{"formula": "reaction Rh(acac)(cod)* → Rh(CH3C(O)CHC(CH2)O)(cod)* + H* on Rh(111) precovered with 7.6 O per nm²", "case": "1.57 nm² cell, acac: acetylacetonate, cod: 1,5-cyclooctadiene", "xc": "rev-vdW-DF2", "remark": "this method missed its lab check on clean surfaces' barriers; the layer has a lower arrangement that the search missed; the layer rearranges into a higher form than its reference, and a lower one may exist; the search may have missed a lower arrangement of the layer", "energy of the transition state less that on the clean surface, both relative to the gas [eV]": 1.38}
{"formula": "TaCl5 on the bare (110) surface of rutile TiO2", "case": "coverage 0.87 per nm², intact", "xc": "r²SCAN+rVV10", "remark": "at best metastable, as a reacted form is lower in r2SCAN+rVV10", "net Bader charge on the adsorbate [e]": 0.05, "vacuum level shift on adsorption [eV]": -0.80}
{"formula": "wurtzite gallium nitride", "case": "lithium–calcium defect pair (Li_{Ga}–Ca_{Ga}), charge -2, spin 1/2, about Cs symmetry, nucleus: N with 3 Ga at 1.88 to 1.89 Å and 1 Li at 2.00 Å, 3.11 Å from the atom with the most spin, mean of 2 alike", "xc": "PBEsol on HSE06 geometries", "isotropic ¹⁴N hyperfine coupling a [MHz]": 3.46, "axial ¹⁴N hyperfine coupling b (A∥ = a + 2b) [MHz]": 2.68, "quadrupole coupling eQVzz/h of ¹⁴N [MHz]": -1.82, "net spin on the atom (in its Voronoi cell) [electrons]": 0.054}
{"formula": "N at the Σ11 (332)[1-10] symmetric tilt grain boundary in fcc Cu", "case": "interstitial, 0.83 solute atoms per nm²", "xc": "PBEsol + Landauer transport", "remark": "the same calculation in r2SCAN missed its lab check on pure metals' clean boundaries; may not be converged", "specific resistance added to the clean boundary's [fΩ m²]": 0.095, "specific resistance [fΩ m²]": 0.277, "mean electron reflection probability [%]": 23.7, "Landauer conductance per area [×10¹⁵ S/m²]": 0.8559}